DFT results

Compound & Symmetry & Case & Functional & Remark & Result & observed \\
\hline
CoPd & #156 & -0.75% uniaxial strain parallel to [1$\bar{1}$00] & PBEsol & - & unit-cell parameter a 2.632 Å; c-axis lattice parameter 16.82 Å; mass density 10.83 g/cm^3; mean distance to the closest neighbouring atom 2.538 Å; shortest Pd–neighbor distance in the first coordination shell 2.576 Å; longest Pd–neighbour distance in the first coordination sphere 2.820 Å & - \\
PbCdSeTe & #160 & pressurized to 2 GPa & PET-OMat-S (machine-learned potential) & - & lowest zone-centre optic mode frequency (negative when imaginary) 60.03 cm^-1 & - \\
Al$_{3}$Fe & #221 & - & MACE-MPA-0 (machine-learned potential) & - & polycrystalline longitudinal sound velocity 6.983 km/s; transverse elastic wave velocity in the polycrystal 3.596 km/s; elastic Debye temperature θ$_{D}$ 497.8 K & - \\
CdZn$_{3}$SeTe$_{3}$ & #156 & pressurized to 3 GPa & HSE06@PBE & - & calculated energy gap 1.07 eV & - \\
ZrMo2N3 & C2/m & - & PBE & - & Mo-site bond length averaged over the 6 nearest neighbours 2.204 Å & - \\
Ti$_{3}$V$_{3}$GeSi$_{2}$ & #189 & - & PET-OMat-S (machine-learned potential) & - & second-order elastic constant C$_{44}$ 91.14 GPa; VRH Poisson's ratio 0.305; polycrystalline longitudinal sound velocity 6.866 km/s; transverse elastic wave velocity in the polycrystal 3.634 km/s; elastic Debye temperature θ$_{D}$ 492.6 K & - \\
titanium dioxide-II & - & -1% uniaxial strain parallel to [001] & LDA & - & hole effective mass (harmonic mean over directions) 1.494 m_0; strain energy per atom 0.912 meV atom⁻¹; uniaxial tensile stress (negative in compression) -2.713 GPa & unstrained TiO2 (anatase, I41/amd): hole mass 0.8 m_e (298 K) \\
Ta2VC3 & P-6 & - & PET-OMat-S (machine-learned potential) & without LO-TO splitting & highest phonon wavenumber at q = 0 (without LO–TO splitting) 762 cm^-1 & - \\
AgZrS$_{2}$ & #160 & - & WC & - & N(E) within ~0.2 eV of E$_{F}$ 0.417 states/eV per atom; mean Fermi speed 4.578 10⁵ m/s & - \\
GaVCGe & #156 & - & PET-OMat-S (machine-learned potential) & - & E$_{form}$ 0.46 eV/atom & - \\
Cu$_{2}$CdO$_{4}$ & #160 & - & LDA & - & atomic volume 10.9 Å3/atom & - \\
orthorhombic lanthanum indate & - & +0.75% uniaxial strain parallel to [010] & PBE & - & longest O–neighbour distance in the first coordination sphere 2.495 Å; average lateral strain -0.228 % & - \\
orthorhombic ditungsten carbide & - & - & AM05 & - & N(E) within ~0.4 eV of E$_{F}$ 0.471 states/eV per atom & - \\
Sr2ZrOsO6 & P4/mmm & - & PBEsol & - & atomic volume 13.0 Å3/atom & - \\
AlB5N6 & R32 & +1.6% uniaxial strain along [11-20] & GFN1-xTB (tight binding) & doubtful: it relaxed to a cell whose proportions differ from the given one's by over 8% & hole effective mass (harmonic mean over directions) 2.322 m_0; strain energy per atom 2.114 meV atom⁻¹; uniaxial tensile stress (negative in compression) 12.24 GPa & - \\
TaWCrC & #156 & - & MACE-MPA-0 (machine-learned potential) & - & bulk elastic modulus 207 GPa & - \\